- Zr3ScPt4Pd8 in I4/mmm: HSE06 density of states within about 0.4 eV of the Fermi level 0.114 states/eV per atom
- MoWIr6Ge8 in R3, at 12 GPa: PBEsol density of states within about 0.4 eV of the Fermi level 0.538 states/eV per atom
- Ti2RuNi2Si5 in P4mm: r2SCAN+rVV10 density of states within about 0.4 eV of the Fermi level 0.392 states/eV per atom, energy relative to the P4/mmm order -4.437 meV/atom
- Hf3Ru4N7 in C2/m: rVV10 density of states within about 0.4 eV of the Fermi level 0.581 states/eV per atom
- Si2CGe in Cmm2, +3% strain along the [001] axis, no transverse cell relaxation: GFN1-xTB (tight binding) density of states within about 0.4 eV of the Fermi level 0.056 states/eV per atom
- C12H36Br2P4Tc in I-42m: PBEsol density of states within about 0.4 eV of the Fermi level 0.059 states/eV per atom, spin polarisation near the Fermi level -72.34 %, largest spin moment on one atom 0.896 μB
- VMoP2 in P-6m2: HSE06 density of states within about 0.4 eV of the Fermi level 0.415 states/eV per atom
- C10H4Sb2S2 in P2_1/c: r2SCAN+D3(BJ) density of states within about 0.4 eV of the Fermi level 0.087 states/eV per atom
- AlGaSnBi2 in P4/nmm: PBEsol+D3(BJ) density of states within about 0.4 eV of the Fermi level 0.525 states/eV per atom
- Ge3Bi2S6 in R3m, at 0.5 GPa: v2-sregTM density of states within about 0.4 eV of the Fermi level 0.203 states/eV per atom
- Fe9Co2Ni in P4/mmm: TASK density of states within about 0.4 eV of the Fermi level 0.487 states/eV per atom, spin polarisation near the Fermi level -47.57 %, largest spin moment on one atom 2.998 μB
- MnFe4Pt3 in Pm, biaxially strained by +2% in the (001) plane: BLYP density of states within about 0.4 eV of the Fermi level 0.992 states/eV per atom, largest spin moment on one atom 2.844 μB
- In2FeCo9N3 in P-3m1: MS-B86bl density of states within about 0.4 eV of the Fermi level 0.506 states/eV per atom, spin polarisation near the Fermi level -57.55 %, largest spin moment on one atom 3.287 μB
- TaW2SnS8 in P3m1, uniaxial [11-20] strain of +1%: LDA density of states within about 0.4 eV of the Fermi level 0.225 states/eV per atom
- Zr2Pt2Se5Te3 in Pm, -0.8% uniaxial strain along [100]: r2SCAN+rVV10 density of states within about 0.4 eV of the Fermi level 0.218 states/eV per atom, energy relative to the unstrained cell 0.428 meV/atom, uniaxial stress, positive in tension -0.651 GPa
- Hf4PbSe8Te2 in P3m1: LDA density of states within about 0.4 eV of the Fermi level 0.199 states/eV per atom
- NbTa2W8 in C2/m: rev-vdW-DF2 density of states within about 0.4 eV of the Fermi level 0.432 states/eV per atom
- Y3Sc3AsTe5 in Cm: rVV10 density of states within about 0.4 eV of the Fermi level 0.542 states/eV per atom
- Ti3MoAl2 in Cmmm: PBEsol density of states within about 0.4 eV of the Fermi level 0.626 states/eV per atom
- Nb2VPt in P4_2/mmc, non-spin-polarized: r²SCAN density of states within about 0.4 eV of the Fermi level 1.109 states/eV per atom
- TaTiW2 in Fm-3m: optB86b-vdW density of states within about 0.4 eV of the Fermi level 1.156 states/eV per atom
- Hf4NiPd7Pb4 in P-43m: HSE06 density of states within about 0.4 eV of the Fermi level 0.301 states/eV per atom
- Cu8In3Sn in R3m: optPBE-vdW density of states within about 0.4 eV of the Fermi level 0.288 states/eV per atom
- MnRu5Co6 in Cmmm: PBEsol density of states within about 0.4 eV of the Fermi level 1.427 states/eV per atom, spin polarisation near the Fermi level 3.11 %, largest spin moment on one atom 2.020 μB